{"formula": "As1 B1 Fe1 Na3 O7", "sg": "No. 11", "xc": "r²SCAN+U", "Vzz at the Fe nucleus [×10²¹ V/m²]": -4.52, "EFG asymmetry parameter η at the Fe site": 0.64, "Vzz at the B nucleus [×10²¹ V/m²]": 2.61, "EFG asymmetry parameter η at the B site": 0.33, "B quadrupolar coupling magnitude [MHz]": 2.56, "highest B NQR frequency [MHz]": 1.30}
{"formula": "Ac2 Mn1 S6 Sb1", "sg": "No. 14", "xc": "DFT-r2SCAN", "Vzz at the Mn nucleus [×10²¹ V/m²]": 1.77, "EFG asymmetry parameter η at the Mn site": 0.39, "Mn quadrupolar coupling magnitude [MHz]": 14.1, "highest Mn NQR frequency [MHz]": 4.11, "Vzz at the Ac nucleus [×10²¹ V/m²]": -12.7, "EFG asymmetry parameter η at the Ac site": 0.39}
{"formula": "Mg2 N4 Si1 Sn1", "sg": "No. 121", "xc": "DFT-r2SCAN", "Vzz at the Si nucleus [×10²¹ V/m²]": 0.042, "EFG asymmetry parameter η at the Si site": 0.00, "Vzz at the N nucleus [×10²¹ V/m²]": 5.19, "EFG asymmetry parameter η at the N site": 0.79, "N quadrupolar coupling magnitude [MHz]": 2.56, "highest N NQR frequency [MHz]": 2.43}
{"formula": "Sc₂Ir₅InB₂ (scandium iridium indium boride)", "sg": "No. 127", "xc": "DFT-r2SCAN", "Vzz at the Sc nucleus [×10²¹ V/m²]": 0.66, "EFG asymmetry parameter η at the Sc site": 0.88, "Sc quadrupolar coupling magnitude [MHz]": 3.52, "highest Sc NQR frequency [MHz]": 0.691, "Vzz at the In nucleus [×10²¹ V/m²]": 7.51, "EFG asymmetry parameter η at the In site": 0.00}
{"formula": "BaGe₄O₉ (barium tetragermanate)", "sg": "No. 150", "xc": "DFT-r2SCAN", "Vzz at the Ba nucleus [×10²¹ V/m²]": 15.8, "EFG asymmetry parameter η at the Ba site": 0.60, "Ba quadrupolar coupling magnitude [MHz]": 89.9, "highest Ba NQR frequency [MHz]": 47.6}
{"formula": "Mn3OF8", "sg": "P-1", "xc": "r²SCAN+U", "Vzz at the O nucleus [×10²¹ V/m²]": -11.8, "EFG asymmetry parameter η at the O site": 0.92, "O quadrupolar coupling magnitude [MHz]": 7.27, "highest O NQR frequency [MHz]": 1.95}
{"formula": "intermetallic Nb₂Fe₃Sn", "sg": "No. 194", "xc": "DFT-r2SCAN", "Vzz at the Nb nucleus [×10²¹ V/m²]": -3.02, "EFG asymmetry parameter η at the Nb site": 0.00, "Nb quadrupolar coupling magnitude [MHz]": 23.4, "highest Nb NQR frequency [MHz]": 3.90, "Vzz at the Fe nucleus [×10²¹ V/m²]": -4.28, "EFG asymmetry parameter η at the Fe site": 0.63}
{"formula": "C₂₀H₂₀S₂", "sg": "No. 2", "xc": "r²SCAN+rVV10", "Vzz at the S nucleus [×10²¹ V/m²]": 18.5, "EFG asymmetry parameter η at the S site": 0.94, "S quadrupolar coupling magnitude [MHz]": 31.0, "highest S NQR frequency [MHz]": 17.6}